DFT results

Calculations on the band of the symmetric C-H stretch of CH3 bonded to N (5 modes per cell) at the reacting site after the step HfCp(NMe2)3 → Hf(C5H5)(NMe2)2* + NMe2* on clean silicon (100) surface with p(2×2) dimer buckling (1.2 nm² cell) with r2SCAN+rVV10 (remark: not checked against measurements; the product may have lower forms) yield an infrared intensity (per cell, field normal to the surface) of 83 km/mol.
With r2SCAN+rVV10, we obtain for a Cl atom (bonded to Ta, and to Al of the surface; one of 4 alike) of intact adsorbed TaCl5 on clean (10-10) surface of AlN (coverage 1.08 per nm²) (remark: partly dissociated, with a bond stretched by over 18%; at best metastable, as a reacted form is lower) a bond length Cl-Ta of 2.60 Å, a bond length Cl-Al (to the surface) of 2.29 Å and a height above the adsorbate-free surface's top heavy atom of 2.0 Å.
With RPBE//rev-vdW-DF2, we obtain for BH3 adsorbed on Rh(111) precovered with 11.9 F per nm² (1.01 nm² cell) (remark: the same calculation in rev-vdW-DF2 missed its lab check on clean surfaces) an adsorption energy (negative if bound) of -0.10 eV and a change in adsorption energy from the clean surface (positive if weaker) of 1.94 eV.
With PBEsol on rescaled r2SCAN geometries, we obtain for a free-standing 0.68 nm thick (112) film of NbAs (I41md) (6 atomic layers, unlike faces with the top one Nb-terminated, with 3.2 Cl atoms/nm² adsorbed in an ordered layer on the top face) (remark: this method missed its lab check on elements' work functions) a work function (mean of the top and bottom faces) of 4.60 eV.